Calculated properties

dried a-SiO2 slab with a free OH coverage of 1.4 nm⁻² and strained Si exposed at the surface, surface Si atom (bonded to 5 O; 2.0 Å below the adsorbate-free surface's top heavy atom) beside reacted CO2 (inserted into a surface Si-O bond), coverage 0.69 per nm² by r²SCAN ΔSCF on r²SCAN+rVV10 geometries (remark: its lab check passed, but had no case like this; one small patch, and a learned potential made the glass; the surface is metastable, as it has a lower form; other products may be lower) -> Si 2p3/2 core ionization energy (relative to the vacuum level of the surface with no adsorbate, calibrated using one experimental peak) 109.55 eV, Si 2p3/2 core-level shift with respect to the substrate line 0.74 eV, Si 2p3/2 initial-state shift vs. the substrate line 0.92 eV, final-state contribution to the Si 2p3/2 core-level shift relative to the substrate peak -0.18 eV
Si(100)-(2×1):H with H–Si–Si–H dimers, surface Si atom (bonded to 3 Si, and to Si of the adsorbate; 0.1 Å above the adsorbate-free surface's top heavy atom) beside the adsorbed product of the step Si-H* + SiMe3(NMe2) → Si-SiMe3* + HNMe2, coverage 0.85 per nm² by r²SCAN ΔSCF on r²SCAN+rVV10 geometries (remark: its lab check passed, but had no case like this; the product may have lower forms) -> Si 2p3/2 core ionization energy (relative to the vacuum level of the surface with no adsorbate, calibrated using one experimental peak) 103.79 eV, Si 2p3/2 core-level shift with respect to the substrate line -0.06 eV, Si 2p3/2 initial-state shift vs. the substrate line -0.18 eV, final-state contribution to the Si 2p3/2 core-level shift relative to the substrate peak 0.12 eV
amorphous Si3N4 with 4.3 NH2 and 4.3 NH per nm², surface Si atom (bonded to 3 N, and to O of the adsorbate; 2.3 Å below the adsorbate-free surface's top heavy atom) beside reacted Mo(CO)6 (turned into C6H2MoNO6 (with NH2 from the slab, on Si)), coverage 0.86 per nm² by PBEsol ΔSCF on r²SCAN+rVV10 geometries (remark: its lab check passed, but had no case like this; one small patch, and a learned potential made the glass; the surface is metastable, as it has a lower form; other products may be lower) -> Si 2p3/2 core ionization energy (relative to the vacuum level of the surface with no adsorbate, calibrated using one experimental peak) 105.30 eV, Si 2p3/2 core-level shift with respect to the substrate line 0.19 eV
bare (010) surface of NiSi (space group Pnma, b < a and b < c), surface Si atom (bonded to 4 Ni and Si, and to O of the adsorbate; 0.1 Å below the adsorbate-free surface's top heavy atom) beside reacted Cr(CO)6 (split into C5CrO5 (on Ni and Si) and CO (on Ni)), coverage 0.89 per nm² by RPBE ΔSCF on r²SCAN+rVV10 geometries (remark: its lab check passed, but had no case like this; the thin slab distorts; the surface is metastable, as it has a lower form; other products may be lower) -> Si 2p3/2 core-level binding energy (CLBE, Fermi-level reference, aligned to one measured peak) 100.09 eV, Si 2p3/2 core-level shift with respect to the substrate line 0.41 eV
Ru(0001), with a full layer of H in fcc hollows, Si atom (in C7H20NSi, which has no bond to the surface; bonded to 3 C and N) of reacted SiMe3(NEt2) (turned into C7H20NSi (with H from the slab, with no bond to the surface)), coverage 0.99 per nm² by r²SCAN ΔSCF on r²SCAN+rVV10 geometries (remark: its lab check passed, but had no case like this; other products may be lower; the hole is probably overscreened in this small cell; a charge-transfer final state, so the main line may lie higher) -> Si 2p3/2 core-level binding energy (CLBE, Fermi-level reference, aligned to one measured peak) 102.64 eV
amorphous HfO2 bearing 6.7 OH groups per square nanometer, Si atom (bonded to N and 3 C) of intact adsorbed trimethyl(pyrrolidino)silane, coverage 0.84 per nm² by r²SCAN ΔSCF on r²SCAN+rVV10 geometries (remark: its lab check passed, but had no case like this; one small patch, and a learned potential made the glass) -> Si 2p3/2 core ionization energy (relative to the vacuum level of the surface with no adsorbate, calibrated using one experimental peak) 105.35 eV
clean CoSi2(111) surface with Si–Co–Si trilayer termination, surface Si atom (bonded to 3 Co and 2 Si, and to F of the adsorbate; 0.1 Å below the adsorbate-free surface's top heavy atom) beside reacted MoF6 (split into F4Mo (on Co and Si) and 2 × F (on Si)), coverage 0.91 per nm² by r²SCAN ΔSCF on r²SCAN+rVV10 geometries (remark: its lab check passed, but had no case like this; other products may be lower) -> Si 2p3/2 core-level binding energy (CLBE, Fermi-level reference, aligned to one measured peak) 100.06 eV, Si 2p3/2 core-level shift with respect to the substrate line 0.67 eV, Si 2p3/2 initial-state shift vs. the substrate line 0.46 eV, final-state contribution to the Si 2p3/2 core-level shift relative to the substrate peak 0.21 eV
pristine (001) facet of C54-type TiSi2, surface Si atom (bonded to Si and 4 Ti, and to Ti of the adsorbate; 0.2 Å below the adsorbate-free surface's top heavy atom; one of 2 alike) beside reacted TiCl4 (split into Cl3Ti (on Si and Ti) and Cl (on Ti)), coverage 0.64 per nm² by PBEsol ΔSCF on r²SCAN+rVV10 geometries (remark: its lab check passed, but had no case like this; the thin slab distorts; the surface is metastable, as it has a lower form; other products may be lower) -> Si 2p3/2 core-level binding energy (CLBE, Fermi-level reference, aligned to one measured peak) 99.07 eV, Si 2p3/2 core-level shift with respect to the substrate line -0.09 eV
gaseous bis(dimethylamino)dimethylsilane (SiMe2(NMe2)2), Si atom (bonded to 2 N and 2 C), isolated molecule by r²SCAN ΔSCF on r²SCAN+rVV10 geometries -> Si 2p3/2 CEBE (vs. vacuum, calibrated to one measured line) 105.94 eV, Si 2p3/2 core-level shift with respect to Si bound to 4 H atoms in gaseous SiH4 -1.16 eV, Si 2p3/2 BE shift, initial-state part (reference: Si bonded to 4 H in gas-phase SiH4) -0.50 eV, final-state relaxation contribution to the Si 2p3/2 chemical shift from silicon bonded to 4 hydrogen atoms in the free SiH4 molecule -0.66 eV
gaseous disilane (Si2H6), Si atom (bonded to 3 H and Si; one of 2 alike), isolated molecule by RPBE ΔSCF on r²SCAN+rVV10 geometries -> Si 2p3/2 CEBE (vs. vacuum, calibrated to one measured line) 106.57 eV, Si 2p3/2 core-level shift with respect to Si bound to 4 H atoms in gaseous SiH4 -0.53 eV
clean Cu(111), Si atom (bonded to 2 H and 2 Cl, and to 2 Cu of the surface) of intact adsorbed SiH2Cl2, coverage 1.14 per nm² by PBEsol ΔSCF on r²SCAN+rVV10 geometries (remark: its lab check passed, but had no case like this) -> Si 2p3/2 core-level binding energy (CLBE, Fermi-level reference, aligned to one measured peak) 101.34 eV
Ir(111), with a quarter layer of O in fcc hollows (2×2), Si atom (bonded to 2 H and 2 I, and to O of the surface) of intact adsorbed SiH2I2, coverage 0.98 per nm² by r²SCAN ΔSCF on r²SCAN+rVV10 geometries (remark: its lab check passed, but had no case like this; at best metastable, as a reacted form is lower) -> Si 2p3/2 core-level binding energy (CLBE, Fermi-level reference, aligned to one measured peak) 100.53 eV
pristine monoclinic ZrO2(-111), Si atom (in C3H9Si; bonded to 3 C, and to O of the surface) of the adsorbed product of the step SiMe3(NMe2) → SiMe3* + NMe2*, coverage 0.75 per nm² by HSE06 ΔSCF on r²SCAN+rVV10 geometries (remark: its lab check passed, but had no case like this; the product may have lower forms) -> Si 2p3/2 core ionization energy (relative to the vacuum level of the surface with no adsorbate, calibrated using one experimental peak) 105.95 eV
clean Si0.5Ge0.5(100)-p(2×2) with buckled dimers, Si atom (in H2ISi; bonded to 2 H and I, and to Ge of the surface) of reacted SiH2I2 (split into H2ISi (on Ge and Si) and I (on Si)), coverage 0.82 per nm² by PBEsol ΔSCF on r²SCAN+rVV10 geometries (remark: its lab check passed, but had no case like this; one random arrangement of the alloy; other products may be lower; less sure, as electrons probably drifted into a level that the hole pulls down) -> Si 2p3/2 core ionization energy (relative to the vacuum level of the surface with no adsorbate, calibrated using one experimental peak) 105.74 eV, Si 2p3/2 core-level shift with respect to the substrate line 1.45 eV
amorphous InGaZnO4 bearing 6.9 OH groups per square nanometer, Si atom (bonded to 3 C, and to O of the surface) of intact adsorbed SiMe3Cl, coverage 0.86 per nm² by PBEsol ΔSCF on r²SCAN+rVV10 geometries (remark: its lab check passed, but had no case like this; one small patch, and a learned potential made the glass; the surface is metastable, as it has a lower form; partly dissociated, with a bond stretched by over 18%; at best metastable, as a reacted form is lower) -> Si 2p3/2 core ionization energy (relative to the vacuum level of the surface with no adsorbate, calibrated using one experimental peak) 105.66 eV
clean Mo(110), Si atom (bonded to 4 Mo of the surface) of reacted SiH2I2 (split into Si (on Mo), 2 × H (on Mo) and 2 × I (on Mo)), coverage 0.89 per nm² by RPBE ΔSCF on r²SCAN+rVV10 geometries (remark: its lab check passed, but had no case like this; other products may be lower) -> Si 2p3/2 core-level binding energy (CLBE, Fermi-level reference, aligned to one measured peak) 98.26 eV
NiAl(110) (clean surface), Si atom (in C6H18N3Si; bonded to 3 N, and to Ni of the surface) of reacted SiH(NMe2)3 (split into C6H18N3Si (on Al and Ni) and H (on Ni)), coverage 1.08 per nm² by RPBE ΔSCF on r²SCAN+rVV10 geometries (remark: its lab check passed, but had no case like this; other products may be lower) -> Si 2p3/2 core-level binding energy (CLBE, Fermi-level reference, aligned to one measured peak) 100.99 eV
amorphous Al2O3 bearing 7.2 OH groups per square nanometer, Si atom (bonded to 2 H and I, and to O of the surface) of intact adsorbed SiH2I2, coverage 0.90 per nm² by HSE06 ΔSCF on r²SCAN+rVV10 geometries (remark: its lab check passed, but had no case like this; one small patch, and a learned potential made the glass; the surface is metastable, as it has a lower form; partly dissociated, with a bond stretched by over 18%; a bond of the surface opens) -> Si 2p3/2 core ionization energy (relative to the vacuum level of the surface with no adsorbate, calibrated using one experimental peak) 107.26 eV
MgO(100) (clean surface), Si atom (bonded to 4 Cl, and to O of the surface) of intact adsorbed SiCl4, coverage 0.71 per nm² by PBEsol ΔSCF on r²SCAN+rVV10 geometries (remark: its lab check passed, but had no case like this; a bond of the surface opens) -> Si 2p3/2 core ionization energy (relative to the vacuum level of the surface with no adsorbate, calibrated using one experimental peak) 107.73 eV
clean Co(0001), Si atom (in C3H9Si; bonded to 3 C, and to 3 Co of the surface) of reacted SiHMe3 (split into C3H9Si (on Co) and H (on Co)), coverage 1.19 per nm² by PBEsol ΔSCF on r²SCAN+rVV10 geometries (remark: its lab check passed, but had no case like this; other products may be lower) -> Si 2p3/2 core-level binding energy (CLBE, Fermi-level reference, aligned to one measured peak) 99.48 eV